Calculated properties

- MnFeGa2 (P4/mmm, No. 123), (111) surface: r²SCAN+rVV10 E_vac − EF 4.69 eV
- Hf2ZrCo9 (R-3m, No. 166), (01-18) surface: r2SCAN E_vac − EF 4.30 eV